{"compound": "wurtzite ZnO(10-10) fluorinated to 11.9 F/nm²", "system": "surface Zn atom (bonded to 2 O and 2 F, and to F of the adsorbate; 2.7 Å below the adsorbate-free surface's top heavy atom) beside reacted XeF2 (split into FXe (on O) and F (on Zn)), 0.75 nm⁻² coverage", "method": "PBEsol ΔSCF on r2SCAN+rVV10 geometries", "remark": "its lab check passed, but had no case like this; the surface is metastable, as it has a lower form; its calibration, in a metal, may not carry over; other products may be lower", "Zn 2p3/2 BE (vs. E_vac of the adsorbate-free surface, one-point calibration to experiment) [eV]": 1028.28}